Crystal & Symmetry & Method & Remark & Heat of formation [eV per atom] \\
\hline
InSbS$_{3}$ & Pnma, #62 & AM05 & doubtful: it includes the strain energy of another functional's geometry & -0.38 \\